compound, case, method, remark, result
gaseous BiH, name: bismuth monohydride, G0W0@ωB97X-D3(BJ)//ωB97X-D3(BJ), not checked against measurements, "binding energy of occupied level 1 (counted from the highest, with levels of like energy grouped) 8.5 eV; binding energy of occupied level 2 (counted from the highest, with levels of like energy grouped) 10.7 eV; binding energy of occupied level 3 (counted from the highest, with levels of like energy grouped) 11.2 eV; binding energy of occupied level 4 (counted from the highest, with levels of like energy grouped) 17.5 eV; binding energy of occupied level 5 (counted from the highest, with levels of like energy grouped) 19.4 eV"
the reaction Ru(EtCp)(dmpd)* + O* → Ru(cyclo[C(CH2CH3)CCHCHCH])(dmpd)* + OH* on Ru(10-15), "dmpd: 2,4-dimethylpentadienyl", rev-vdW-DF2, "the barrier may be far too high, as the path may not begin at the reactant's lowest pose", zero-point correction to the forward barrier -0.23 eV